Relaxed structures from a DFT study of the etch step (*O)3Si(OCH3) + HF(g) + NH3(g) → (*O)2SiF(OCH3) + *OH + NH3(g) (HF breaking the Si-O back bond, with NH3 as the proton's relay) on α-cristobalite SiO2(101) with 4.9 OCH3 per nm²

They can include metastable forms, forms that only their symmetry keeps from distorting, and reference structures, such as a clean host or a free molecule. Many lattices were held, and may come from another functional. Learned potentials proposed many of the starting structures, and made any amorphous part.

A slab (8 C, 1 F, 36 H, 1 N, 64 O and 32 Si atoms), relaxed in r2SCAN+rVV10 with the first 40 atoms held:
142
Lattice="12.8567 0 0 -2.0524 12.6918 0 0 0 25" pbc="T T F"
H 7.08 2.814 6
H 3.353 5.987 6
H -0.375 9.16 6
H 8.755 12.333 6
H 1.73 0.184 6.474
H 10.859 3.357 6.474
H 7.132 6.53 6.474
H 3.405 9.703 6.474
O 5.86 1.102 7.332
O 2.133 4.275 7.332
O 11.262 7.448 7.332
O 7.535 10.621 7.332
Si 6.589 2.542 7.355
Si 2.862 5.715 7.355
Si -0.866 8.888 7.355
Si 8.264 12.061 7.355
Si 2.254 0.295 7.843
O 9.267 0.518 7.774
Si 11.383 3.467 7.843
O 5.539 3.691 7.774
Si 7.656 6.64 7.843
O 1.812 6.864 7.774
Si 3.929 9.813 7.843
O 10.941 10.037 7.774
O 0 2.816 7.898
O 9.129 5.989 7.898
O 5.402 9.162 7.898
O 1.675 12.335 7.898
Si 5.232 0.017 8.345
O 2.383 1.84 8.29
Si 1.505 3.19 8.345
O 11.512 5.013 8.29
Si 10.634 6.363 8.345
O 7.785 8.186 8.29
Si 6.907 9.536 8.345
O 4.058 11.358 8.29
O 7.806 2.577 8.414
O 4.078 5.75 8.414
O 0.351 8.923 8.414
O 9.481 12.096 8.414
Si 9.105 1.722 8.839
Si 5.376 4.891 8.842
Si 1.651 8.065 8.848
Si 10.776 11.237 8.841
O 10.41 2.674 8.867
O 6.68 5.846 8.867
O 2.953 9.023 8.867
O -0.774 12.191 8.869
O 5.279 0.641 9.84
O 1.525 3.797 9.844
O 10.676 7.014 9.824
O 6.942 10.168 9.833
O 8.899 1.125 10.321
O 5.163 4.272 10.315
O 1.471 7.473 10.338
O 10.551 10.627 10.318
Si 4.728 0.366 11.333
O 9.397 5.291 11.284
Si 10.126 6.731 11.314
O 5.633 8.464 11.308
Si 6.391 9.89 11.324
O 1.907 11.635 11.301
O 0.256 2.123 11.421
Si 1.007 3.551 11.353
O 9.077 7.878 11.742
O 5.349 11.051 11.741
Si 9.536 1.294 11.793
O 3.705 1.536 11.762
O 7.294 3.761 11.81
Si 5.825 4.428 11.781
O -0.022 4.722 11.765
Si 2.086 7.63 11.828
O -0.2 10.091 11.827
Si -1.668 10.766 11.792
O 11.001 0.618 11.85
O 3.557 6.974 11.919
O 9.689 2.841 12.228
O 5.97 5.986 12.177
O -1.509 12.318 12.216
Si 8.786 4.185 12.285
Si 5.086 7.331 12.319
O 2.206 9.189 12.254
Si 1.291 10.523 12.286
O 5.927 0.366 12.42
Si 12.498 0.961 12.354
O 2.25 3.61 12.385
O 11.345 6.784 12.373
O 7.609 9.935 12.386
O 8.553 0.535 12.821
Si 3.539 2.746 12.83
O 4.871 3.67 12.838
Si -0.222 5.929 12.829
Si 8.897 9.071 12.826
O 10.225 10.007 12.842
Si 5.217 12.248 12.824
O 1.1 6.867 12.852
O 8.796 4.833 13.765
O 5.217 7.9 13.827
O 1.283 11.173 13.774
O 12.467 1.423 13.912
H 3.85 10.124 14.21
O 3.256 2.232 14.335
O -0.514 5.406 14.328
O 8.625 8.535 14.324
O 5.202 11.717 14.348
H 0.517 3.633 14.69
H 6.512 6.546 14.736
H 9.766 6.828 14.692
H 1.329 0.646 14.802
H 4.392 0.557 14.809
H 7.617 3.424 14.783
H -0.265 10.181 14.757
C 8.502 4.05 14.927
C 0.787 10.456 14.899
C 4.294 10.797 14.948
C 0.249 0.698 14.966
H 1.433 5.122 15.036
C 5.614 7.129 14.959
H 10.646 12.375 15.044
H 10.172 0.971 15.124
C 4.247 1.587 15.145
H 5.204 2.116 15.111
C 0.443 4.654 15.075
C 9.598 7.828 15.097
H 10.55 8.371 15.119
H 1.371 9.545 15.075
H 9.352 3.408 15.176
H 7.009 12.461 15.209
H 4.808 6.455 15.271
H 3.506 11.35 15.466
H 4.852 10.197 15.668
N 9.533 0.49 15.751
H 8.318 4.732 15.758
H 5.838 7.824 15.769
H 0.867 11.105 15.774
H 0.057 1.236 15.897
H 0.103 4.625 16.111
H 9.212 7.748 16.115
H 3.885 1.589 16.174
H 8.334 1.312 16.304
H 10.088 0.04 16.469
F 7.527 1.787 16.634

A slab (8 C, 1 F, 36 H, 1 N, 64 O and 32 Si atoms), relaxed in r2SCAN+rVV10 with the first 40 atoms held:
142
Lattice="12.8567 0 0 -2.0524 12.6918 0 0 0 25" pbc="T T F"
H 7.08 2.814 6
H 3.353 5.987 6
H -0.375 9.16 6
H 8.755 12.333 6
H 1.73 0.184 6.474
H 10.859 3.357 6.474
H 7.132 6.53 6.474
H 3.405 9.703 6.474
O 5.86 1.102 7.332
O 2.133 4.275 7.332
O 11.262 7.448 7.332
O 7.535 10.621 7.332
Si 6.589 2.542 7.355
Si 2.862 5.715 7.355
Si -0.866 8.888 7.355
Si 8.264 12.061 7.355
Si 2.254 0.295 7.843
O 9.267 0.518 7.774
Si 11.383 3.467 7.843
O 5.539 3.691 7.774
Si 7.656 6.64 7.843
O 1.812 6.864 7.774
Si 3.929 9.813 7.843
O 10.941 10.037 7.774
O 0 2.816 7.898
O 9.129 5.989 7.898
O 5.402 9.162 7.898
O 1.675 12.335 7.898
Si 5.232 0.017 8.345
O 2.383 1.84 8.29
Si 1.505 3.19 8.345
O 11.512 5.013 8.29
Si 10.634 6.363 8.345
O 7.785 8.186 8.29
Si 6.907 9.536 8.345
O 4.058 11.358 8.29
O 7.806 2.577 8.414
O 4.078 5.75 8.414
O 0.351 8.923 8.414
O 9.481 12.096 8.414
Si 9.105 1.72 8.849
Si 5.376 4.893 8.842
Si 1.65 8.065 8.843
Si 10.78 11.237 8.842
O 10.41 2.673 8.868
O 6.682 5.845 8.868
O 2.954 9.02 8.868
O -0.775 12.195 8.868
O 5.257 0.663 9.825
O 1.531 3.806 9.841
O 10.669 6.998 9.832
O 6.949 10.177 9.828
O 8.915 1.141 10.347
O 5.158 4.297 10.324
O 1.446 7.461 10.324
O 10.581 10.618 10.318
Si 4.694 0.396 11.313
Si 0.98 3.564 11.339
O 9.422 5.257 11.309
Si 10.123 6.714 11.324
O 5.623 8.466 11.274
Si 6.377 9.894 11.309
O 1.869 11.667 11.297
O 0.199 2.148 11.37
O 3.674 1.569 11.737
O -0.035 4.75 11.743
O 9.066 7.861 11.744
O 5.339 11.054 11.722
Si 9.502 1.281 11.846
Si 5.789 4.459 11.8
Si 2.078 7.635 11.801
Si -1.657 10.778 11.801
O 7.257 3.793 11.853
O 3.542 6.96 11.874
O -0.186 10.123 11.898
O 10.98 0.641 11.961
O 5.939 6.012 12.224
O 2.232 9.196 12.19
O -1.521 12.341 12.191
O 9.609 2.822 12.328
Si 8.752 4.198 12.327
Si 5.052 7.361 12.302
Si 1.329 10.532 12.308
O 5.921 0.426 12.361
Si 12.51 0.994 12.355
O 2.197 3.603 12.402
O 11.336 6.789 12.39
O 7.59 9.923 12.38
Si 3.503 2.755 12.831
O 4.818 3.704 12.844
Si -0.218 5.943 12.826
O 1.097 6.892 12.845
Si 8.891 9.07 12.809
O 10.209 10.018 12.824
Si 5.137 12.235 12.815
O 8.532 0.461 12.852
O 8.758 4.913 13.776
O 5.13 7.996 13.787
O 1.427 11.13 13.81
O -0.231 1.497 13.897
O 3.244 2.214 14.328
O -0.481 5.405 14.325
O 8.622 8.556 14.319
O 4.791 11.671 14.281
H 1.395 0.427 14.651
H 4.495 0.594 14.739
H 7.122 3.968 14.683
H 6.506 10.52 14.658
H 9.717 0.436 14.77
H 0.664 3.726 14.778
H 5.204 6.181 14.834
H 9.794 6.889 14.76
H 2.642 9.744 14.778
C 0.378 0.714 14.927
C 8.096 4.402 14.931
H 1.486 5.286 15.021
C 5.366 7.255 14.98
C 1.755 10.358 14.962
C 4.258 1.587 15.126
C 0.528 4.76 15.103
C 9.623 7.91 15.11
H 10.567 8.464 15.074
H 10.593 12.504 15.129
H 10.481 1.808 15.187
H 5.174 2.185 15.153
H 0.917 9.711 15.247
C 5.659 10.984 15.175
H 6.398 7.42 15.303
H 8.698 3.633 15.417
N 9.879 1.071 15.548
H 7.949 5.233 15.624
H 5.088 10.191 15.661
H 0.419 1.331 15.828
H 4.679 7.611 15.753
H 1.968 11.052 15.776
H 6.012 11.684 15.937
H 8.437 1.431 16.049
H 3.866 1.499 16.141
H 0.203 4.777 16.145
H 9.262 7.888 16.14
H 10.411 0.57 16.251
F 7.508 1.588 16.346

A slab (8 C, 1 F, 33 H, 64 O and 32 Si atoms), relaxed in r2SCAN+rVV10 with the first 40 atoms held:
138
Lattice="12.8567 0 0 -2.0524 12.6918 0 0 0 25" pbc="T T F"
H 7.08 2.814 6
H 3.353 5.987 6
H -0.375 9.16 6
H 8.755 12.333 6
H 1.73 0.184 6.474
H 10.859 3.357 6.474
H 7.132 6.53 6.474
H 3.405 9.703 6.474
O 5.86 1.102 7.332
O 2.133 4.275 7.332
O 11.262 7.448 7.332
O 7.535 10.621 7.332
Si 6.589 2.542 7.355
Si 2.862 5.715 7.355
Si -0.866 8.888 7.355
Si 8.264 12.061 7.355
Si 2.254 0.295 7.843
O 9.267 0.518 7.774
Si 11.383 3.467 7.843
O 5.539 3.691 7.774
Si 7.656 6.64 7.843
O 1.812 6.864 7.774
Si 3.929 9.813 7.843
O 10.941 10.037 7.774
O 0 2.816 7.898
O 9.129 5.989 7.898
O 5.402 9.162 7.898
O 1.675 12.335 7.898
Si 5.232 0.017 8.345
O 2.383 1.84 8.29
Si 1.505 3.19 8.345
O 11.512 5.013 8.29
Si 10.634 6.363 8.345
O 7.785 8.186 8.29
Si 6.907 9.536 8.345
O 4.058 11.358 8.29
O 7.806 2.577 8.414
O 4.078 5.75 8.414
O 0.351 8.923 8.414
O 9.481 12.096 8.414
Si 9.103 1.718 8.846
Si 5.376 4.891 8.847
Si 1.65 8.066 8.847
Si 10.78 11.238 8.843
O 10.408 2.67 8.87
O 6.679 5.847 8.866
O 2.953 9.023 8.865
O -0.772 12.193 8.866
O 5.275 0.637 9.845
O 1.516 3.853 9.815
O 10.655 7.02 9.822
O 6.988 10.143 9.83
O 8.884 1.103 10.333
O 5.175 4.285 10.328
O 1.456 7.485 10.338
O 10.583 10.648 10.33
H 5.435 11.939 10.965
O 0.151 2.222 11.317
Si 0.924 3.641 11.299
O 9.225 5.433 11.309
Si 10.046 6.824 11.304
Si 6.341 9.962 11.299
Si 4.699 0.496 11.351
O 5.56 8.555 11.407
O 5.259 11.153 11.497
O 1.936 11.744 11.455
O 3.613 1.651 11.67
O -0.1 4.828 11.676
O 9.057 8.043 11.677
Si 9.509 1.369 11.812
Si 5.765 4.48 11.823
Si 2.039 7.673 11.835
Si -1.678 10.866 11.816
O 10.959 0.676 11.924
O 7.235 3.821 11.933
O -0.204 10.215 11.929
O 3.502 7.006 11.959
O 9.677 2.95 12.097
O 5.913 6.046 12.187
O 2.179 9.234 12.235
O -1.533 12.434 12.177
Si 12.478 1.077 12.322
Si 8.75 4.261 12.312
O 5.909 0.701 12.393
O 2.141 3.705 12.356
O 11.252 6.841 12.382
Si 5.023 7.381 12.374
O 7.532 10.05 12.391
Si 1.308 10.588 12.378
Si 3.42 2.821 12.786
O 4.751 3.747 12.847
Si -0.297 5.989 12.792
O 1.017 6.938 12.848
Si 8.846 9.202 12.796
O 8.522 0.686 12.885
O 10.169 10.146 12.851
Si 7.044 0.687 13.532
O -0.265 1.657 13.829
O 8.903 4.822 13.818
H 4.147 10.484 13.757
O 5.13 7.889 13.907
O 1.366 11.136 13.905
F 6.919 2.052 14.333
O 3.05 2.257 14.251
O -0.581 5.41 14.273
O 8.569 8.616 14.275
H 5.832 10.487 14.335
C 4.818 10.834 14.543
H 10.026 3.295 14.692
H 0.662 3.783 14.668
H 9.79 6.977 14.675
O 4.785 12.256 14.654
H 0.946 0.269 14.798
H 4.218 0.613 14.777
H 6.541 6.672 14.832
C 0.044 0.864 14.971
C 9.322 4.088 14.967
C 5.527 7.05 14.99
H 1.683 9.42 15.045
H -0.004 10 14.989
C 1.047 10.312 15.021
C 0.412 4.767 15.073
H 1.321 5.375 15.129
H 4.84 6.204 15.107
C 9.562 7.97 15.07
H 10.484 8.562 15.104
H 12.066 0.2 15.223
C 3.893 1.578 15.176
H 4.766 2.184 15.428
H 8.456 3.651 15.469
H 4.489 10.425 15.5
H 9.832 4.784 15.636
H 0.224 1.545 15.805
H 5.509 7.655 15.898
H 1.218 10.897 15.927
H 3.306 1.4 16.08
H -0.001 4.651 16.077
H 9.163 7.875 16.082

A slab (8 C, 1 F, 33 H, 64 O and 32 Si atoms), relaxed in r2SCAN+rVV10 with the first 40 atoms held:
138
Lattice="12.8567 0 0 -2.0524 12.6918 0 0 0 25" pbc="T T F"
H 7.08 2.814 6
H 3.353 5.987 6
H -0.375 9.16 6
H 8.755 12.333 6
H 1.73 0.184 6.474
H 10.859 3.357 6.474
H 7.132 6.53 6.474
H 3.405 9.703 6.474
O 5.86 1.102 7.332
O 2.133 4.275 7.332
O 11.262 7.448 7.332
O 7.535 10.621 7.332
Si 6.589 2.542 7.355
Si 2.862 5.715 7.355
Si -0.866 8.888 7.355
Si 8.264 12.061 7.355
Si 2.254 0.295 7.843
O 9.267 0.518 7.774
Si 11.383 3.467 7.843
O 5.539 3.691 7.774
Si 7.656 6.64 7.843
O 1.812 6.864 7.774
Si 3.929 9.813 7.843
O 10.941 10.037 7.774
O 0 2.816 7.898
O 9.129 5.989 7.898
O 5.402 9.162 7.898
O 1.675 12.335 7.898
Si 5.232 0.017 8.345
O 2.383 1.84 8.29
Si 1.505 3.19 8.345
O 11.512 5.013 8.29
Si 10.634 6.363 8.345
O 7.785 8.186 8.29
Si 6.907 9.536 8.345
O 4.058 11.358 8.29
O 7.806 2.577 8.414
O 4.078 5.75 8.414
O 0.351 8.923 8.414
O 9.481 12.096 8.414
Si 9.103 1.718 8.843
Si 1.649 8.067 8.842
Si 10.779 11.239 8.841
O 10.407 2.673 8.866
Si 5.379 4.89 8.854
O 6.682 5.845 8.866
O 2.955 9.018 8.869
O -0.772 12.192 8.868
O 5.257 0.643 9.841
O 1.525 3.845 9.82
O 10.662 7.005 9.829
O 6.94 10.167 9.829
O 8.903 1.111 10.323
O 5.201 4.297 10.35
O 1.434 7.479 10.33
O 10.578 10.636 10.323
Si 4.719 0.398 11.339
O 0.21 2.137 11.29
Si 0.96 3.568 11.302
O 9.293 5.362 11.32
Si 10.098 6.764 11.321
O 5.856 8.259 11.27
Si 6.38 9.799 11.295
O 2.026 11.613 11.416
O 5.148 10.791 11.62
O 3.577 1.482 11.713
O -0.084 4.717 11.729
O 9.098 7.955 11.74
Si 9.549 1.311 11.785
O 3.558 6.97 11.82
Si 2.075 7.607 11.805
Si -1.649 10.812 11.798
O 10.999 0.609 11.879
O 7.28 3.758 11.941
Si 5.787 4.376 11.86
O -0.175 10.15 11.862
O 9.726 2.881 12.132
O -1.492 12.37 12.199
Si 12.51 1.011 12.299
O 2.193 3.618 12.344
Si 8.799 4.195 12.319
Si 5.074 7.299 12.297
O 2.19 9.145 12.293
O 5.917 0.617 12.401
O 5.862 5.896 12.394
O 11.33 6.789 12.371
O 7.574 9.979 12.381
Si 1.327 10.51 12.353
H 4.804 10.738 12.527
Si 3.43 2.686 12.794
O 4.808 3.536 12.832
Si -0.243 5.916 12.807
O 1.112 6.81 12.831
Si 8.887 9.147 12.819
O 10.216 10.085 12.846
O 8.579 0.609 12.865
Si 7.098 0.46 13.459
O 5.061 8.061 13.733
O 12.587 1.606 13.806
O 8.946 4.759 13.826
O 1.323 11.107 13.864
O 4.873 11.72 14.203
O 3.036 2.175 14.274
O -0.537 5.391 14.307
O 8.621 8.618 14.322
F 6.952 1.618 14.538
H 10.114 3.278 14.713
H 0.633 3.7 14.658
H 9.777 6.917 14.659
H 3.355 7.346 14.697
H 4.196 0.531 14.814
H 6.874 11.574 14.813
H 1.017 0.356 14.855
C 0.026 0.81 14.949
C 4.429 7.486 14.871
H 5.914 10.089 14.896
H -0.295 10.248 14.857
C 9.335 4.003 14.969
H 1.25 9.369 15.015
C 0.792 10.364 14.954
H 12.134 0.022 15.088
C 0.428 4.684 15.086
H 4.881 6.52 15.122
C 9.606 7.913 15.076
H 10.555 8.461 15.093
C 5.888 11.168 15.057
C 3.873 1.5 15.206
H 1.365 5.248 15.153
H 8.472 3.482 15.392
H 4.747 2.106 15.455
H 9.741 4.702 15.704
H 4.562 8.17 15.712
H 0.017 1.467 15.821
H 1.01 10.911 15.873
H 3.282 1.333 16.11
H 0.014 4.564 16.09
H 9.233 7.816 16.097
H 5.641 11.39 16.098

A slab (8 C, 1 F, 33 H, 64 O and 32 Si atoms), relaxed in r2SCAN+rVV10 with the first 40 atoms held:
138
Lattice="12.8567 0 0 -2.0524 12.6918 0 0 0 25" pbc="T T F"
H 7.08 2.814 6
H 3.353 5.987 6
H -0.375 9.16 6
H 8.755 12.333 6
H 1.73 0.184 6.474
H 10.859 3.357 6.474
H 7.132 6.53 6.474
H 3.405 9.703 6.474
O 5.86 1.102 7.332
O 2.133 4.275 7.332
O 11.262 7.448 7.332
O 7.535 10.621 7.332
Si 6.589 2.542 7.355
Si 2.862 5.715 7.355
Si -0.866 8.888 7.355
Si 8.264 12.061 7.355
Si 2.254 0.295 7.843
O 9.267 0.518 7.774
Si 11.383 3.467 7.843
O 5.539 3.691 7.774
Si 7.656 6.64 7.843
O 1.812 6.864 7.774
Si 3.929 9.813 7.843
O 10.941 10.037 7.774
O 0 2.816 7.898
O 9.129 5.989 7.898
O 5.402 9.162 7.898
O 1.675 12.335 7.898
Si 5.232 0.017 8.345
O 2.383 1.84 8.29
Si 1.505 3.19 8.345
O 11.512 5.013 8.29
Si 10.634 6.363 8.345
O 7.785 8.186 8.29
Si 6.907 9.536 8.345
O 4.058 11.358 8.29
O 7.806 2.577 8.414
O 4.078 5.75 8.414
O 0.351 8.923 8.414
O 9.481 12.096 8.414
Si 9.103 1.717 8.843
Si 1.65 8.067 8.841
Si 10.78 11.238 8.842
O 10.407 2.674 8.866
Si 5.379 4.89 8.854
O 6.682 5.845 8.866
O 2.955 9.018 8.869
O -0.773 12.194 8.867
O 5.256 0.65 9.838
O 1.52 3.846 9.819
O 10.66 7.004 9.83
O 6.94 10.168 9.829
O 8.904 1.109 10.323
O 5.198 4.299 10.35
O 1.433 7.479 10.328
O 10.592 10.634 10.326
Si 4.698 0.405 11.329
O 0.188 2.152 11.294
Si 0.948 3.578 11.301
O 9.28 5.37 11.325
Si 10.088 6.771 11.32
O 5.839 8.265 11.263
Si 6.371 9.802 11.291
O 1.979 11.629 11.382
O 5.139 10.798 11.61
O 3.566 1.5 11.702
O -0.089 4.736 11.722
O 9.091 7.967 11.731
Si 9.537 1.315 11.791
O 3.55 6.968 11.828
Si 2.071 7.615 11.804
Si -1.652 10.821 11.808
O 10.985 0.614 11.904
O 7.271 3.761 11.947
Si 5.78 4.381 11.861
O -0.18 10.157 11.904
O 9.715 2.886 12.131
O -1.499 12.384 12.191
Si 12.501 1.021 12.306
O 2.18 3.629 12.343
Si 8.79 4.2 12.323
Si 5.067 7.303 12.295
O 2.2 9.158 12.276
O 5.888 0.607 12.403
O 5.86 5.903 12.392
O 11.316 6.797 12.376
O 7.557 9.978 12.385
Si 1.334 10.521 12.354
H 4.796 10.744 12.516
Si 3.419 2.698 12.79
O 4.796 3.547 12.833
Si -0.251 5.93 12.806
O 1.098 6.834 12.832
Si 8.877 9.153 12.816
O 10.198 10.1 12.845
O 8.553 0.619 12.864
Si 7.074 0.457 13.457
O 5.062 8.067 13.732
O -0.26 1.618 13.811
O 8.939 4.759 13.832
O 1.393 11.121 13.861
O 4.854 11.712 14.197
O 3.023 2.182 14.268
O -0.538 5.399 14.305
O 8.617 8.615 14.318
F 6.923 1.607 14.544
H 0.639 3.709 14.643
H 10.133 3.287 14.7
H 9.788 6.931 14.68
H 0.956 0.258 14.811
H 4.209 0.568 14.837
H 3.379 7.377 14.753
H 6.857 11.567 14.802
C 4.465 7.469 14.878
H 0.803 9.406 14.909
H 5.889 10.092 14.921
C 0.034 0.829 14.959
C 9.339 3.993 14.965
C 1.431 10.298 15.021
C 0.436 4.692 15.075
H 1.373 5.258 15.132
H 4.89 6.477 15.068
C 9.614 7.933 15.078
H 10.559 8.49 15.074
C 5.87 11.173 15.059
H 12.068 0.141 15.183
C 3.863 1.535 15.215
H 2.461 9.985 15.224
H 8.485 3.448 15.377
H 4.724 2.161 15.463
H 9.727 4.688 15.713
H 4.67 8.111 15.737
H 0.169 1.51 15.802
H 1.061 10.885 15.864
H 3.268 1.366 16.116
H 0.032 4.571 16.082
H 9.251 7.856 16.105
H 5.63 11.421 16.097

A slab (8 C, 1 F, 33 H, 64 O and 32 Si atoms), relaxed in r2SCAN+rVV10 with the first 40 atoms held:
138
Lattice="12.8567 0 0 -2.0524 12.6918 0 0 0 25" pbc="T T F"
H 7.08 2.814 6
H 3.353 5.987 6
H -0.375 9.16 6
H 8.755 12.333 6
H 1.73 0.184 6.474
H 10.859 3.357 6.474
H 7.132 6.53 6.474
H 3.405 9.703 6.474
O 5.86 1.102 7.332
O 2.133 4.275 7.332
O 11.262 7.448 7.332
O 7.535 10.621 7.332
Si 6.589 2.542 7.355
Si 2.862 5.715 7.355
Si -0.866 8.888 7.355
Si 8.264 12.061 7.355
Si 2.254 0.295 7.843
O 9.267 0.518 7.774
Si 11.383 3.467 7.843
O 5.539 3.691 7.774
Si 7.656 6.64 7.843
O 1.812 6.864 7.774
Si 3.929 9.813 7.843
O 10.941 10.037 7.774
O 0 2.816 7.898
O 9.129 5.989 7.898
O 5.402 9.162 7.898
O 1.675 12.335 7.898
Si 5.232 0.017 8.345
O 2.383 1.84 8.29
Si 1.505 3.19 8.345
O 11.512 5.013 8.29
Si 10.634 6.363 8.345
O 7.785 8.186 8.29
Si 6.907 9.536 8.345
O 4.058 11.358 8.29
O 7.806 2.577 8.414
O 4.078 5.75 8.414
O 0.351 8.923 8.414
O 9.481 12.096 8.414
Si 9.104 1.717 8.841
Si 5.377 4.891 8.843
Si 1.649 8.059 8.848
Si 10.771 11.238 8.84
O 10.408 2.671 8.858
O 6.678 5.849 8.865
O 2.95 9.022 8.87
O -0.772 12.184 8.869
O 1.561 3.868 9.811
O 10.716 7.045 9.806
O 6.936 10.16 9.842
O 5.254 0.584 9.872
O 8.931 1.114 10.327
O 5.191 4.267 10.319
O 1.469 7.41 10.315
O 10.486 10.662 10.319
O 9.218 5.498 11.237
O 0.38 2.122 11.3
Si 1.044 3.59 11.309
Si 10.121 6.827 11.284
Si 4.683 0.355 11.368
O 5.598 8.551 11.395
Si 6.411 9.947 11.353
O 1.827 11.644 11.406
Si 9.671 1.459 11.719
O -0.06 4.679 11.743
O 9.169 8.055 11.688
O -0.268 10.055 11.736
O 11.097 0.705 11.814
O 3.711 1.584 11.751
Si 5.851 4.458 11.784
Si 2.049 7.584 11.815
Si -1.689 10.807 11.771
O 5.476 11.192 11.779
O 9.873 3.06 11.854
O 7.324 3.799 11.852
O 3.546 6.994 11.937
O 5.97 6.029 12.142
Si 8.842 4.259 12.188
O 2.066 9.134 12.223
O -1.439 12.351 12.178
Si 12.612 1.019 12.287
O 2.279 3.694 12.349
Si 5.071 7.36 12.347
Si 1.189 10.477 12.316
O 11.319 6.753 12.364
O 7.613 9.985 12.429
O 5.847 0.303 12.506
Si 3.545 2.803 12.807
O 4.891 3.704 12.847
Si -0.256 5.882 12.809
O 1.086 6.786 12.84
Si 8.926 9.157 12.842
O 8.707 1.005 12.928
O 10.21 10.147 12.895
Si 4.661 11.741 13.05
O 3.733 10.554 13.614
H 9.066 0.491 13.654
O 9.005 4.742 13.727
O -0.205 1.58 13.809
O 0.985 11.031 13.835
O 5.213 7.838 13.887
O 3.211 2.287 14.304
O -0.566 5.359 14.307
O 8.669 8.54 14.31
F 5.506 12.109 14.354
H 10.228 3.286 14.576
H 0.727 3.752 14.639
H 4.036 0.433 14.744
H 9.811 6.839 14.677
H 0.398 9.2 14.671
H -0.829 10.49 14.697
H 1.244 0.418 14.75
C 9.341 3.883 14.811
H 6.555 6.552 14.819
C 0.241 10.28 14.79
C 0.245 0.824 14.931
H 5.131 1.823 14.99
H 4.833 6.124 15.019
C 5.546 6.954 14.952
H 10.618 8.382 15.047
H 2.978 9.251 14.978
C 3.58 10.162 14.966
C 4.096 1.475 15.074
H 8.505 3.217 15.052
C 0.411 4.69 15.104
C 9.662 7.848 15.067
H 12.41 0.003 15.151
H 1.289 5.327 15.259
H 4.551 9.946 15.419
H 3.069 10.94 15.543
H 9.564 4.513 15.674
H 0.285 1.499 15.788
H 0.577 10.571 15.788
H 5.511 7.529 15.88
H 3.782 1.54 16.118
H -0.048 4.473 16.071
H 9.309 7.792 16.099
